| crystal | space group | case | functional | remark | result | lab value |
|---|---|---|---|---|---|---|
| tetragonal RhIn2 | P4/mmm | - | PBEsol | without LO-TO splitting | highest-frequency Γ mode without LO–TO splitting 215 cm-1 | - |
| orthorhombic Mg3MoAs4 | Pmn2_1 | - | PET-OMAD-S (machine-learned potential) | - | lowest Γ-point phonon frequency excluding acoustic modes (imaginary reported as negative) 28.51 cm-1 | - |
| γ-indium(II) selenide | R3m | at 2 gigapascals | HSE06+D3(BJ) | - | theoretical energy band gap 1.2 eV | InSe (γ, R3m) at ambient pressure: band gap = 1.25 eV (single crystal, 298 K, PL peak energy, exfoliated multilayer flake about 20 nm thick, photoluminescence) |
| Sr2Sc2Si2PN5 | P1 | - | PBEsol | - | Hill shear modulus 52.57 GPa; polycrystalline Young's modulus (Hill) 134.6 GPa; isotropic Poisson ratio (VRH) 0.280; v_L (polycrystal) 6.647 km/s; speed of sound (shear waves, polycrystal) 3.676 km/s | - |
| trigonal BaSn2Te3 | P-3m1 | - | TM | - | formation energy -0.8 eV/atom | - |
| Sr2AlTaO6 | R-3 | on the lattice of Ca2AlTaO6 | DD-r2SCANH | - | theoretical energy band gap 6.5 eV | - |
| tetragonal PtCu | P4/nmm | - | HSE06 | doubtful: it includes the strain energy of another functional's geometry | formation energy -0.2 eV/atom | - |
| tetragonal InGaAl2N4 | I-42m | under biaxial strain of -1.2% in the (001) plane | PBEsol | - | lowest Γ-point phonon frequency excluding acoustic modes (imaginary reported as negative) 173.9 cm-1 | - |
| hexagonal zirconium(II) oxide | - | uniaxially strained by -0.8% along [1-100] | PBEsol | - | lowest Γ-point phonon frequency excluding acoustic modes (imaginary reported as negative) 190.1 cm-1 | - |
| B3 magnesium selenide | - | under biaxial strain of -1.5% in the (110) plane | r²SCAN | - | lowest Γ-point phonon frequency excluding acoustic modes (imaginary reported as negative) 278.4 cm-1; direction-averaged lattice contribution to the thermal conductivity at 300 K 26.76 W/m-K; isotopically pure lattice thermal conductivity κ_pure at 300 K, averaged over x, y and z 29.50 W/m-K | - |
| rhombohedral Ru2O3 (ruthenium sesquioxide) | R-3c | - | HSE06 | doubtful | theoretical smallest valence-to-conduction band gap at the same k-point 0.806 eV | - |
| tetragonal LaTa2Ru3 | P4/mmm | - | PBEsol | - | basal-plane ρλ 11.65 10⁻¹⁶ Ω m²; product of resistivity and electron mean free path along the c direction 12.62 10⁻¹⁶ Ω m²; isotropic Poisson ratio (VRH) 0.319; v_L (polycrystal) 4.635 km/s; speed of sound (shear waves, polycrystal) 2.388 km/s; θ_D^el 306.7 K | - |